Compound, Space group, Case, Functional, Remark, Result
Mo2TeSe3, P-6m2, T = 300 K, r2SCAN+rVV10, -, phonon thermal conductivity along the a axis 39 W/mK; b-direction phonon thermal conductivity k_ph 39 W/mK; κ_lat (c axis) 1.2 W/mK
delafossite CuCoO2, -, T = 300 K, r2SCAN+U, -, phonon thermal conductivity along the a axis 120 W/mK; b-direction phonon thermal conductivity k_ph 120 W/mK; κ_lat (c axis) 120 W/mK
CrB4, Pnnm, at 600 K, r²SCAN, "metallic, and in good metals electrons carry most of the heat; by r2SCAN, their part is 47 W/(m K) at 300 K; the lattice part leaves out scattering by electrons, so may be too high", phonon thermal conductivity along the a axis 25 W/mK; b-direction phonon thermal conductivity k_ph 32 W/mK; κ_lat (c axis) 30 W/mK
Sr3GeO, Pnma, T = 600 K, r2SCAN+rVV10, -, lattice thermal conductivity (k_L) 1.1 W/mK; isotopically pure lattice thermal conductivity 1.1 W/mK; phonon thermal conductivity for a grain size of 100 nm 0.97 W/mK; thermal diffusivity due to phonons 0.68 mm²/s; isochoric volumetric heat capacity 1.61 MJ/(m³ K); heat-capacity-weighted anharmonic linewidth (% of frequency) 6.5